- La3Ru8B6 (space group #69), r2SCAN structure, axes a < b < c: LAK ballistic-limit conductance per cross-sectional area, current crossing the (111) plane 0.533 ×10¹⁵ S/m²
- Ti2AlN (space group P63/mmc), r2SCAN structure: r2SCAN ballistic-limit conductance per cross-sectional area, current crossing the (0001) plane 0.477 ×10¹⁵ S/m², ballistic-limit conductance per cross-sectional area, current crossing the (10-10) plane 0.525 ×10¹⁵ S/m², ballistic-limit conductance per cross-sectional area, current crossing the (11-20) plane 0.526 ×10¹⁵ S/m², ballistic-limit conductance per cross-sectional area, current crossing the (10-11) plane 0.538 ×10¹⁵ S/m²
- ScRu3C (space group Pm-3m), r2SCAN structure: LAK ballistic-limit conductance per cross-sectional area, current crossing the (001) plane 0.565 ×10¹⁵ S/m², ballistic-limit conductance per cross-sectional area, current crossing the (110) plane 0.512 ×10¹⁵ S/m², ballistic-limit conductance per cross-sectional area, current crossing the (111) plane 0.514 ×10¹⁵ S/m²
- Fe3Al2Si4 (space group #63), r2SCAN structure, axes a < c < b: r2SCAN ballistic-limit conductance per cross-sectional area, current crossing the (111) plane 0.486 ×10¹⁵ S/m²
- Sc5Rh2In4 (space group #55), r2SCAN structure, axes c < a < b: HSE06 ballistic-limit conductance per cross-sectional area, current crossing the (001) plane 0.422 ×10¹⁵ S/m², ballistic-limit conductance per cross-sectional area, current crossing the (100) plane 0.244 ×10¹⁵ S/m², ballistic-limit conductance per cross-sectional area, current crossing the (010) plane 0.245 ×10¹⁵ S/m², ballistic-limit conductance per cross-sectional area, current crossing the (110) plane 0.247 ×10¹⁵ S/m², ballistic-limit conductance per cross-sectional area, current crossing the (101) plane 0.421 ×10¹⁵ S/m², ballistic-limit conductance per cross-sectional area, current crossing the (011) plane 0.423 ×10¹⁵ S/m²
- Li2Tl (space group #63), r2SCAN structure, axes a < c < b: HSE06 ballistic-limit conductance per cross-sectional area, current crossing the (001) plane 0.606 ×10¹⁵ S/m², ballistic-limit conductance per cross-sectional area, current crossing the (100) plane 0.487 ×10¹⁵ S/m², ballistic-limit conductance per cross-sectional area, current crossing the (010) plane 0.396 ×10¹⁵ S/m², ballistic-limit conductance per cross-sectional area, current crossing the (110) plane 0.488 ×10¹⁵ S/m², ballistic-limit conductance per cross-sectional area, current crossing the (101) plane 0.547 ×10¹⁵ S/m², ballistic-limit conductance per cross-sectional area, current crossing the (011) plane 0.583 ×10¹⁵ S/m²
- CsCl-type LaZn (space group Pm-3m), r2SCAN structure: LAK (remark: the lattice has imaginary phonons at 295 K in one or more functionals) ballistic-limit conductance per cross-sectional area, current crossing the (001) plane 0.560 ×10¹⁵ S/m², ballistic-limit conductance per cross-sectional area, current crossing the (110) plane 0.610 ×10¹⁵ S/m², ballistic-limit conductance per cross-sectional area, current crossing the (111) plane 0.626 ×10¹⁵ S/m²
- Ti2ReB2 (space group #127), r2SCAN structure: r2SCAN ballistic-limit conductance per cross-sectional area, current crossing the (001) plane 0.599 ×10¹⁵ S/m², ballistic-limit conductance per cross-sectional area, current crossing the (100) plane 0.326 ×10¹⁵ S/m², ballistic-limit conductance per cross-sectional area, current crossing the (110) plane 0.308 ×10¹⁵ S/m², ballistic-limit conductance per cross-sectional area, current crossing the (101) plane 0.538 ×10¹⁵ S/m², ballistic-limit conductance per cross-sectional area, current crossing the (111) plane 0.494 ×10¹⁵ S/m²
- NiBe (space group Pm-3m), r2SCAN structure: r2SCAN (remark: the lattice has imaginary phonons at 295 K in one or more functionals) ballistic-limit conductance per cross-sectional area, current crossing the (001) plane 0.997 ×10¹⁵ S/m², ballistic-limit conductance per cross-sectional area, current crossing the (110) plane 0.964 ×10¹⁵ S/m², ballistic-limit conductance per cross-sectional area, current crossing the (111) plane 0.993 ×10¹⁵ S/m²
- TaNiTe2 (space group #53), r2SCAN structure, axes c < b < a: PBEsol (remark: without dispersion, so weakly bound layers or chains may lie too far apart) ballistic-limit conductance per cross-sectional area, current crossing the (111) plane 0.242 ×10¹⁵ S/m²
- B2 MgAu (space group Pm-3m): LAK (remark: not checked against measurements) ballistic-limit conductance per cross-sectional area, current crossing the (001) plane 0.822 ×10¹⁵ S/m², ballistic-limit conductance per cross-sectional area, current crossing the (110) plane 0.852 ×10¹⁵ S/m², ballistic-limit conductance per cross-sectional area, current crossing the (111) plane 0.897 ×10¹⁵ S/m², mean ballistic G/A, averaged over all planes 0.854 ×10¹⁵ S/m²
- CaCo2Si2 (space group #139), r2SCAN structure: LAK ballistic-limit conductance per cross-sectional area, current crossing the (001) plane 0.543 ×10¹⁵ S/m², ballistic-limit conductance per cross-sectional area, current crossing the (100) plane 0.422 ×10¹⁵ S/m², ballistic-limit conductance per cross-sectional area, current crossing the (110) plane 0.411 ×10¹⁵ S/m², ballistic-limit conductance per cross-sectional area, current crossing the (101) plane 0.446 ×10¹⁵ S/m², ballistic-limit conductance per cross-sectional area, current crossing the (111) plane 0.419 ×10¹⁵ S/m²
- lutetium nickel borocarbide (LuNi2B2C) (space group #139), r2SCAN structure: r2SCAN ballistic-limit conductance per cross-sectional area, current crossing the (001) plane 0.726 ×10¹⁵ S/m², ballistic-limit conductance per cross-sectional area, current crossing the (100) plane 0.736 ×10¹⁵ S/m², ballistic-limit conductance per cross-sectional area, current crossing the (110) plane 0.801 ×10¹⁵ S/m², ballistic-limit conductance per cross-sectional area, current crossing the (101) plane 0.751 ×10¹⁵ S/m², ballistic-limit conductance per cross-sectional area, current crossing the (111) plane 0.795 ×10¹⁵ S/m²
- post-perovskite NaIrO3, r2SCAN structure, axes a < c < b: r²SCAN + SOC ballistic-limit conductance per cross-sectional area, current crossing the (111) plane 0.478 ×10¹⁵ S/m²
- Sr3Rh8B6 (space group Fmmm), r2SCAN structure, axes a < b < c: r²SCAN + SOC ballistic-limit conductance per cross-sectional area, current crossing the (111) plane 0.337 ×10¹⁵ S/m²
- ZrCo2Si2 (space group #139), r2SCAN structure: LAK ballistic-limit conductance per cross-sectional area, current crossing the (001) plane 0.700 ×10¹⁵ S/m², ballistic-limit conductance per cross-sectional area, current crossing the (100) plane 0.484 ×10¹⁵ S/m², ballistic-limit conductance per cross-sectional area, current crossing the (110) plane 0.464 ×10¹⁵ S/m², ballistic-limit conductance per cross-sectional area, current crossing the (101) plane 0.517 ×10¹⁵ S/m², ballistic-limit conductance per cross-sectional area, current crossing the (111) plane 0.492 ×10¹⁵ S/m²
- LaPdSb2 (space group #129), r2SCAN structure: LAK (remark: without dispersion, so weakly bound layers or chains may lie too far apart) ballistic-limit conductance per cross-sectional area, current crossing the (001) plane 0.197 ×10¹⁵ S/m², ballistic-limit conductance per cross-sectional area, current crossing the (100) plane 0.494 ×10¹⁵ S/m², ballistic-limit conductance per cross-sectional area, current crossing the (110) plane 0.477 ×10¹⁵ S/m², ballistic-limit conductance per cross-sectional area, current crossing the (101) plane 0.459 ×10¹⁵ S/m², ballistic-limit conductance per cross-sectional area, current crossing the (111) plane 0.458 ×10¹⁵ S/m²
- LuRuGe (space group #62), r2SCAN structure, axes b < a < c: LAK ballistic-limit conductance per cross-sectional area, current crossing the (001) plane 0.491 ×10¹⁵ S/m², ballistic-limit conductance per cross-sectional area, current crossing the (100) plane 0.345 ×10¹⁵ S/m², ballistic-limit conductance per cross-sectional area, current crossing the (010) plane 0.624 ×10¹⁵ S/m², ballistic-limit conductance per cross-sectional area, current crossing the (110) plane 0.563 ×10¹⁵ S/m², ballistic-limit conductance per cross-sectional area, current crossing the (101) plane 0.433 ×10¹⁵ S/m², ballistic-limit conductance per cross-sectional area, current crossing the (011) plane 0.608 ×10¹⁵ S/m²
- YRhGa (space group #62), r2SCAN structure, axes b < a < c: PBEsol ballistic-limit conductance per cross-sectional area, current crossing the (111) plane 0.574 ×10¹⁵ S/m²
- NiAs-type IrSn (space group #194): r2SCAN (remark: not checked against measurements) ballistic-limit conductance per cross-sectional area, current crossing the (0001) plane 0.608 ×10¹⁵ S/m², ballistic-limit conductance per cross-sectional area, current crossing the (10-10) plane 0.730 ×10¹⁵ S/m², ballistic-limit conductance per cross-sectional area, current crossing the (11-20) plane 0.717 ×10¹⁵ S/m², ballistic-limit conductance per cross-sectional area, current crossing the (10-11) plane 0.686 ×10¹⁵ S/m², mean ballistic G/A, averaged over all planes 0.673 ×10¹⁵ S/m²
- beta-LiPb (space group Pm-3m): RPBE (remark: not checked against measurements; the lattice has imaginary phonons at 295 K in one or more functionals) ballistic-limit conductance per cross-sectional area, current crossing the (001) plane 0.735 ×10¹⁵ S/m², ballistic-limit conductance per cross-sectional area, current crossing the (110) plane 0.848 ×10¹⁵ S/m², ballistic-limit conductance per cross-sectional area, current crossing the (111) plane 0.927 ×10¹⁵ S/m², mean ballistic G/A, averaged over all planes 0.839 ×10¹⁵ S/m²
- Ni2In3 (space group #164), r2SCAN structure: HSE06 ballistic-limit conductance per cross-sectional area, current crossing the (0001) plane 0.471 ×10¹⁵ S/m², ballistic-limit conductance per cross-sectional area, current crossing the (10-10) plane 0.588 ×10¹⁵ S/m², ballistic-limit conductance per cross-sectional area, current crossing the (11-20) plane 0.572 ×10¹⁵ S/m², ballistic-limit conductance per cross-sectional area, current crossing the (10-11) plane 0.563 ×10¹⁵ S/m²
- ScNi4Sn (space group F-43m), r2SCAN structure: LAK ballistic-limit conductance per cross-sectional area, current crossing the (001) plane 0.492 ×10¹⁵ S/m², ballistic-limit conductance per cross-sectional area, current crossing the (110) plane 0.523 ×10¹⁵ S/m², ballistic-limit conductance per cross-sectional area, current crossing the (111) plane 0.535 ×10¹⁵ S/m²
- nickel digermanide (NiGe2) (space group #64), r2SCAN structure, axes c < b < a: r2SCAN ballistic-limit conductance per cross-sectional area, current crossing the (111) plane 0.665 ×10¹⁵ S/m²
- CaCdGe (space group #189), r2SCAN structure: HSE06 (remark: its Fermi surface is small, so slight doping could change this greatly; this method found a gap on its coarse mesh, which may be false) ballistic-limit conductance per cross-sectional area, current crossing the (0001) plane 0.0222 ×10¹⁵ S/m², ballistic-limit conductance per cross-sectional area, current crossing the (10-10) plane 0.0156 ×10¹⁵ S/m², ballistic-limit conductance per cross-sectional area, current crossing the (11-20) plane 0.0155 ×10¹⁵ S/m², ballistic-limit conductance per cross-sectional area, current crossing the (10-11) plane 0.0206 ×10¹⁵ S/m²
- Cu3AsSe4 (space group #121), r2SCAN structure: HSE06 (remark: its Fermi surface is small, so slight doping could change this greatly) ballistic-limit conductance per cross-sectional area, current crossing the (001) plane 0.0210 ×10¹⁵ S/m², ballistic-limit conductance per cross-sectional area, current crossing the (100) plane 0.0218 ×10¹⁵ S/m², ballistic-limit conductance per cross-sectional area, current crossing the (110) plane 0.0221 ×10¹⁵ S/m², ballistic-limit conductance per cross-sectional area, current crossing the (101) plane 0.0219 ×10¹⁵ S/m², ballistic-limit conductance per cross-sectional area, current crossing the (111) plane 0.0219 ×10¹⁵ S/m²
- SrZn2 (space group #74), r2SCAN structure, axes a < c < b: r²SCAN + SOC ballistic-limit conductance per cross-sectional area, current crossing the (111) plane 0.373 ×10¹⁵ S/m²
- LiMg2Tl (space group #225), r2SCAN structure: r²SCAN + SOC (remark: the lattice has imaginary phonons at 295 K in one or more functionals) ballistic-limit conductance per cross-sectional area, current crossing the (001) plane 0.278 ×10¹⁵ S/m², ballistic-limit conductance per cross-sectional area, current crossing the (110) plane 0.290 ×10¹⁵ S/m², ballistic-limit conductance per cross-sectional area, current crossing the (111) plane 0.285 ×10¹⁵ S/m²
- L21 ScCu2In, r2SCAN structure: r²SCAN + SOC ballistic-limit conductance per cross-sectional area, current crossing the (001) plane 0.530 ×10¹⁵ S/m², ballistic-limit conductance per cross-sectional area, current crossing the (110) plane 0.541 ×10¹⁵ S/m², ballistic-limit conductance per cross-sectional area, current crossing the (111) plane 0.578 ×10¹⁵ S/m²
- ScRhGe (space group #189), r2SCAN structure: PBEsol ballistic-limit conductance per cross-sectional area, current crossing the (0001) plane 0.793 ×10¹⁵ S/m², ballistic-limit conductance per cross-sectional area, current crossing the (10-10) plane 0.181 ×10¹⁵ S/m², ballistic-limit conductance per cross-sectional area, current crossing the (11-20) plane 0.182 ×10¹⁵ S/m², ballistic-limit conductance per cross-sectional area, current crossing the (10-11) plane 0.677 ×10¹⁵ S/m²
- Lu5Pt3 (space group P63/mcm), r2SCAN structure: r²SCAN + SOC ballistic-limit conductance per cross-sectional area, current crossing the (0001) plane 0.421 ×10¹⁵ S/m², ballistic-limit conductance per cross-sectional area, current crossing the (10-10) plane 0.291 ×10¹⁵ S/m², ballistic-limit conductance per cross-sectional area, current crossing the (11-20) plane 0.294 ×10¹⁵ S/m², ballistic-limit conductance per cross-sectional area, current crossing the (10-11) plane 0.374 ×10¹⁵ S/m²
- Pd3Pb2Te2 (space group #59), r2SCAN structure, axes a < c < b: HSE06 ballistic-limit conductance per cross-sectional area, current crossing the (111) plane 0.212 ×10¹⁵ S/m²